Ni2Sb3O7 (space group Cmc2_1) by DFT (r2SCAN) => max. atomic spin moment ms 1.620 Bohr magnetons
Li6F5Br (space group P2/m), pressure: 6 GPa by HSE06@PBE => calculated lowest direct band-gap energy E_dir 4.885 eV
MnFe3 (space group C2/m), uniaxial strain ∥ [100]: +1.5% by MACE-MPA-0 (machine-learned potential) => strain energy 1.770 meV atom⁻¹, uniaxial stress σ (positive in tension) 3.353 GPa
InGaSb2N4 (space group R3m) by PET-OMAD-S (machine-learned potential) => volume 15 Å3/atom
InB4N5 (space group R3m) by DFT (PBEsol) => near-Fermi-level density of states (DOS, window half-width ≈ 0.2 eV) 0.203 states/eV per atom
Re3MoS5Se3 (space group Pm) by DFT-LDA => near-Fermi-level density of states (DOS, window half-width ≈ 0.4 eV) 0.370 states/eV per atom
Na2TaNbO6 (space group R-3) by DFT (r2SCAN) (remark: doubtful) => electron effective mass 0.50 mₑ
PtSSe (space group P-6m2), lattice parameters set to MoSSe values by r²SCAN+rVV10 => calculated electronic band gap 0.0 eV
trigonal Te, +2% equibiaxial strain in (0001) by r²SCAN+D3(BJ) => strain energy 1.769 meV atom⁻¹, average in-plane stress (tensile positive) 0.436 GPa
SrLa (space group P-6m2) by PET-MAD-S 1.6 (machine-learned potential) (remark: without LO-TO splitting) => highest-frequency Γ mode without LO–TO splitting 103 1/cm
TaRhCu2 (space group P4/mmm) by SevenNet-0 (machine-learned potential) => C11 198.7 GPa, C12 154.8 GPa, C13 122.6 GPa, C33 203.1 GPa, C44 45.27 GPa
CuFCl (space group F-43m) by DFT (PBEsol) => magnetic moment 0.0 μB per atom
GaAsSe2Te, 2D slab by DFT (PBE) => calculated lowest direct band-gap energy E_dir 1.165 eV
Hg5S4Se (space group I-4m2) by DFT (PBEsol) => C44 22.99 GPa, ν (Hill average) 0.380, polycrystalline P-wave velocity 3.198 km s⁻¹, transverse sound velocity vt of the polycrystalline aggregate 1.408 km s⁻¹, Debye temperature from elastic constants 159.4 K
MgFeClBr3, 2D slab, uniaxially strained in-plane by +2%, normal to a shortest lattice vector by DFT (PBEsol) => unit cell dimension a 3.655 angstrom, lattice parameter b 6.560 angstrom, average nearest-neighbor distance 2.544 angstrom, thickness d from the bottommost to the topmost atom 2.991 angstrom, distance from iron to the closest atom in its first coordination shell 2.507 angstrom, maximum first-shell Fe–neighbour separation r_max 2.600 angstrom
half-Heusler TaFeSb by DFT (PBEsol) => formation energy per atom -0.4 eV/atom